Computed values

[harmonic transition-state theory on r2SCAN+rVV10//rev-vdW-DF2] reaction Ni(iPr-amd)2* → Ni(CH3CH(CH2)NC(CH3)NCH(CH3)CH3)(iPr-amd)* + H* on Ni/Si-terminated NiSi(010) (axes b < a < c), iPr-amd: N,N'-diisopropylacetamidinate (remark: the same calculation in rev-vdW-DF2 missed its lab check on barriers; the surface itself rearranges): log10 of the forward rate constant in s⁻¹ (200 °C) = 0.5, log10 of the forward rate constant in s⁻¹ (300 °C) = 2.6, log10 of the forward rate constant in s⁻¹ (400 °C) = 4.1, log10 of the backward rate constant in s⁻¹ (300 °C, per site at unit coverages) = -12.7, log10 of the reaction probability per collision from the gas (300 °C) = 0.0
[HISS] interstitial O in amorphous In-Ga-Zn-O with an In:Ga:Zn atomic ratio of 4:2:3, site whose q = 0 relaxed structure is a peroxide, cation distances 1.91 Å (Zn) and 2.18 Å (In) for one O, 2.22, 2.28 and 2.31 Å (all In) for the other (remark: a learned potential made the glass; not checked against measurements, and a related check on crystals missed; a single hole may be bound too weakly; one site in one model; a lower form of another sort isn't counted): effective correlation energy U = -0.75 eV
[rev-vdW-DF2] CHOH* → CH* + OH* on Hf/N-terminated HfN(100): C-O distance in the transition state (breaking bond) = 1.80 Å, magnitude of the transition state's imaginary frequency (rigid slab) = 346 cm-1, net Bader charge on the adsorbate in the transition state = -0.46 e, zero-point correction to the forward barrier = 0.01 eV
[r2SCAN+rVV10] GaN (0001) slab carrying 0.75 F per top Ga plus 1.0 adsorbed HF per nm², cell area 1.05 nm² (remark: the polar slab has an unscreened field): mean Bader charge (added H bonded to 1 F) = 0.74 e, mean H-F bond length (added H bonded to 1 F) = 1.077 Å
[r2SCAN+rVV10] α-cristobalite SiO2(101) surface with 4.9 single silanol groups per nm², band of the bend of CH bonded to two C and Hf (the 6th highest in wavenumber of 7 such; one mode per cell) at the reacting site after the step O-H* + Hf(MeCp)2Me(OMe) → O-Hf(MeCp)Me(OMe)* + MeCpH, simulation cell of 1.6 nm² (remark: such values missed their lab check in r2SCAN+rVV10; the product may have lower forms): harmonic wavenumber = 868 cm-1, harmonic wavenumber with D in place of H = 694 cm-1
[transition-state theory on RPBE with PBEsol's prefactor] one adsorbed zinc atom at a step with a triangular microfacet (B type) on the (0001) surface of ruthenium (remark: the same calculation in r2SCAN+rVV10 missed its lab check on barriers; only a scale, as the barrier is under 3 kT): rate per path of hopping on the terrace (100 °C) = 1.5e+11 s⁻¹, rate per path of hopping on the terrace (250 °C) = 3.1e+11 s⁻¹, rate per path of hopping on the terrace (400 °C) = 4.6e+11 s⁻¹
[PBEsol with a finer k-mesh on r2SCAN+rVV10 geometries] short-circuited Pt(110)/Hf0.5Zr0.5O2(001)/Pt(110) capacitor with a polar Pca2_1 film, 8-cation-plane slab with ordered cations, fcc Pt epitaxially strained to the slab, atomically abrupt contacts, no domain walls, zero of polarization at cubic fluorite (remark: the same calculation in HSE06 missed its lab check; the electrode is strained by up to 5.7%; an electrode reconstructed): hole barrier (interface that the polarization points toward) = 1.10 eV
[ωB97M-V/SMD//B3LYP-D4] titanium silicate model compound Si(OH)3-OTi(OH)3 undergoing Si–O cleavage by OH⁻ in aqueous medium, associative attack at 1 molar etchant, with 3 more water molecules included explicitly (remark: this method missed its lab check; the metal has fewer neighbors than in many solids, so may react far more easily than its film; the metal may hold too few waters; forms with a further bridge, which can be much lower, were left out): Gibbs energy barrier at 25 °C (largest rise from the reactants or any minimum reached first) = 61.0 kJ/mol, log10 of the Eyring rate per bond in s⁻¹ (25 °C, 1 mol/L of etchant) = 2.1
[DFT-PBEsol] Au (space group Fm-3m), Sc on Au's site at the 1/2⟨110⟩ 60° dislocation, Burgers vector 1/2⟨110⟩, line along ⟨110⟩, glide plane (111), one defect per 8.7 Å of line: distance from Sc to its nearest atom (at the core) = 2.82 Å, Löwdin charge of Sc (at the core) = 0.21 e, distance of its best site from the core's centre = 2.9 Å, excess Voronoi volume of its best site in the clean core = 3.0 %
[LAK on r2SCAN geometries] amorphous oxide of In and Ga in the atomic ratio 2:1, In atom (bonded to 6 O; 3.82 Å from the defect) at interstitial H (charge +1; as a hydroxyl; nearest metals In at 2.5 Å, In at 2.7 Å, Ga at 2.7 Å, In at 2.7 Å and In at 2.9 Å) (remark: such values missed their lab check, which had only other elements; a learned potential made the glass): quadrupole coupling C_Q of ¹¹⁵In = 142 MHz
[DD-PBE0 on r2SCAN geometries] an extra Ni atom in amorphous SiOₓ with x = 1.5, charge -1, Fermi level at mid-gap, mean over cells' lowest sites (remark: not checked against measurements; the glass is a bond-switching model): solution energy (against a free Ni atom) = 0.35 eV
[DFT (r2SCAN)] a-InGaZnO4 at a low density of 5.24 g/cm³, H atom (neighbours Zn at 1.62 Å (which has 3 O), Zn at 1.77 Å (4 O); nearest O at 2.56 and 2.58 Å) at an O vacancy with one H 2.6 Å away (charge -1; as H on metal; the missing O was bonded to 2 In and 2 Zn; the metals nearest to the vacant site are In at 1.6 Å, In at 2.0 Å, Zn at 2.2 Å, Zn at 2.3 Å and Ga at 3.4 Å) (remark: such values missed their lab check, which had only other elements; a learned potential made the glass; metals trap two of the electrons, and in HSE06 such forms are almost never as stable as charge +1): quadrupole coupling C_Q of ²H = 0.047 MHz, field-gradient asymmetry η = 0.64
[PBEsol + defect scattering theory] Al3Li (space group Pm-3m), interstitial C next to a vacancy of Al, in a hole beside the vacant site (remark: not checked against measurements): residual resistivity in the dilute limit = 11.1 μΩ cm per at.%
[r2SCAN on r2SCAN+rVV10 geometries] hydrogenated amorphous silicon, with 10% H (modelled as H12Si108), reaction Si-Si + H2S → Si-SH + H-Si of one molecule with one Si-Si bond, at one 2.45 Å bond picked for a low product, with the attacked Si bonded to 1 H and 3 Si, and the leaving Si to 4 Si at angles of 109°, 119° and 122° to the bond (remark: barely checked against measurements; a learned potential made the glass; other bonds change too; probably about 0.2 eV too low, to judge by coupled cluster on molecules): activation barrier (from the molecule's lowest state beside the bond) = 1.64 eV
[DD-PBE0 on HSE06 geometries] 4H-SiC (space group P63mc), B on Si's site next to Cl on C's site, 4H polytype, charge +1, spin 1/2, on the hexagonal site of C and the quasi-cubic site of Si, about C1 symmetry, nucleus: Si with 4 C at 1.89 to 1.90 Å and 1 Si at 2.64 Å, 2.64 Å from the atom with the most spin: net spin on the atom (in its Voronoi cell) = 0.052 electrons
[hybrid DFT (HSE06)] beta-Ga2O3, Al on the Ga site neighboring Mg on the Ga site, charge 0, spin 1/2, on the Ga site with 6 O at a mean 2.00 Å and the Ga site with 6 O at a mean 2.00 Å, about C1 symmetry, nucleus: O with 1 Ga at 1.93 Å, 1 Al at 2.00 Å and 1 Mg at 2.17 Å, with the most spin: isotropic ¹⁷O hyperfine coupling a = -52.6 MHz, axial ¹⁷O hyperfine coupling b (A∥ = a + 2b) = -127 MHz, quadrupole coupling eQVzz/h of ¹⁷O = -13.9 MHz, field-gradient asymmetry η = 0.43, net spin on the atom (in its Voronoi cell) = 0.857 electrons, net s spin on the atom (in its PAW sphere) = 0.013 electrons
[rev-vdW-DF2] Si2H6* → SiH3SiH2* + H* on Ni-precovered, Si-terminated NiSi2(111) (15.6 Ni/nm²), A = 1.15 nm² (remark: the surface itself rearranges): Si-H distance in the transition state (breaking bond) = 3.27 Å, magnitude of the transition state's imaginary frequency (rigid slab) = 426 cm-1, net Bader charge on the adsorbate in the transition state = 0.17 e, zero-point correction to the forward barrier = -0.11 eV
[HSE06 on r2SCAN geometries] amorphous oxide of Ga and Zn in the atomic ratio 2:1, O atom (of a hydroxyl; neighbours Ga at 1.89 Å (which has 4 O), Zn at 2.03 Å (4 O), Zn at 2.35 Å (3 O); H at 1.002 Å; 1.0 Å from the defect) at interstitial H (charge -1; as a hydroxyl; nearest metals Ga at 2.5 Å, Zn at 2.5 Å, Zn at 2.5 Å, Zn at 2.6 Å and Ga at 2.7 Å) (remark: such values missed their lab check; a learned potential made the glass; metals trap two of the electrons; includes a lasting rearrangement of the glass; the sign means little, as η is near 1): quadrupole coupling C_Q of ¹⁷O = -4.57 MHz, field-gradient asymmetry η = 0.90
[r2SCAN+rVV10] Si0.5Ge0.5(100) with OH on the Si atom and H on the Ge atom of every dimer, alternating sides along the row, band of the O-H stretch of weakly hydrogen-bonded OH bonded to Si (2 modes per cell) at the reacting site after the step O-H* + SiMe3(NMe2) → O-SiMe3* + HNMe2, simulation cell of 1.2 nm² (remark: not checked against measurements; one random arrangement of the alloy; the product may have lower forms): infrared intensity (per cell, field normal to the surface) = 45 km/mol
[harmonic transition-state theory on optB88-vdW//rev-vdW-DF2] loss of one H atom from adsorbed N2H4 to the Ir(111) surface, leaving NH2NH* and H*, at a chlorine precoverage of 7.8 atoms per nm², surface cell area 1.03 nm² (remark: the same calculation in rev-vdW-DF2 missed its lab check on clean surfaces' barriers; the layer rearranges into a higher form than its reference, and a lower one may exist; the barrier may be too high, as the path starts above the reactants' lowest state; the search may have missed a lower arrangement of the layer): log10 of the forward rate constant in s⁻¹ (200 °C) = -2.6, log10 of the forward rate constant in s⁻¹ (300 °C) = 0.2, log10 of the forward rate constant in s⁻¹ (400 °C) = 2.2
[r2SCAN on HSE06 geometries] alpha-Al2O3 (space group R-3c), N on the O site neighboring a Cu interstitial defect, charge -1, spin 1/2, about C1 symmetry, nucleus: O with 4 Al at 1.85 to 2.08 Å, 2.08 Å from the atom with the most spin (remark: this charge is never the stable one; the sign means little, as η is near 1): quadrupole coupling eQVzz/h of ¹⁷O = 2.48 MHz
[ωB97M-V/SMD//B3LYP-D4 with 12 explicit outer waters plus a DLPNO-CCSD(T) correction found without them] dissociation of [Pd(C2HO4)(H2O)3]⁺ into [Pd(C2O4)(H2O)2], H2O and H⁺ in water, ligand, in any protonation state: oxalate (remark: the same calculation in ωB97M-V/SMD missed its lab check; the method's mean absolute error on like measurements is 1.9 log units): pKa at 25 °C = -3.4
[rev-vdW-DF2] the sublimation Pt2(CO)2Cl4(s) → Pt2(CO)2Cl4(g), molecular crystal, space group P42/m, 2 formula units per primitive cell (remark: this method missed its lab check on differences between like compounds; probably too high, as the crystal has no thermal expansion or disorder): sublimation entropy at 298 K and 1 bar = 216 J/(mol K)
[G0W0@ωB97X-D3(BJ)//ωB97X-D3(BJ)] gaseous B(OEt)2, name: diethoxoboron (remark: not checked against measurements): binding energy of occupied level 7 (counted from the highest, with levels of like energy grouped) = 13.8 eV, binding energy of occupied level 8 (counted from the highest, with levels of like energy grouped) = 14.2 eV, binding energy of occupied level 9 (counted from the highest, with levels of like energy grouped) = 14.8 eV, binding energy of occupied level 10 (counted from the highest, with levels of like energy grouped) = 15.2 eV, binding energy of occupied level 11 (counted from the highest, with levels of like energy grouped) = 16.1 eV, binding energy of occupied level 12 (counted from the highest, with levels of like energy grouped) = 16.5 eV